Simulation summary

- MgZn (#194), +2% biaxial strain in the (0001) plane, other dimensions held: DFT (PBEsol) (remark: doubtful) energy difference ΔE with respect to the unstrained lattice 5.674 meV/atom
- InScAl2N4 (#156): rVV10 V/N 13.0 Å^3/atom
- Al3AsSb2 (#119): DFT (PBEsol) bulk modulus K 59 GPa
- Pb2STe (#123): DFT (PBEsol) (remark: doubtful: the gap is so narrow that the bands may be crossed or inverted) computed VBM–CBM gap 0.08 eV
- PbZnSeTe (#156): DFT (PBE) effective mass of electrons 0.32 m₀
- Sn3S5Se (#156), -1.5% biaxial strain in the (0001) plane: DFT-LDA mh* (harmonic average over directions) 0.517 m₀, energy difference ΔE with respect to the unstrained lattice 4.791 meV/atom, ⟨σ∥⟩ (tension positive) -2.388 GPa
- barium orthosilicate (#62), at 6 GPa: HSEsol computed lowest direct band-gap energy E_dir 6.657 eV
- Ba2YInSe5 (#36), +1% biaxial strain in the (001) plane: DFT (PBEsol) mh* (harmonic average over directions) 0.457 m₀, energy difference ΔE with respect to the unstrained lattice 1.049 meV/atom, ⟨σ∥⟩ (tension positive) 0.605 GPa